Computed values

crystal & space group & theory & result \\
\hline
ZnLiP & F-43m & LAK & magnetic moment 0.00 μ_B/atom \\
TiCF7 & P2_1/c & r2SCAN+U+rVV10 & calculated density 2.94 g cm⁻³; ΔE vs. competing phases 33 meV atom⁻¹ \\
IrBaRa2O6 & I4/m & r²SCAN & energy cost of O2 loss 4.22 eV per molecule \\
RhScSrS4 & P2_1/m & r²SCAN & ΔE vs. competing phases 87 meV atom⁻¹; atomisation energy per atom 4.94 eV per atom \\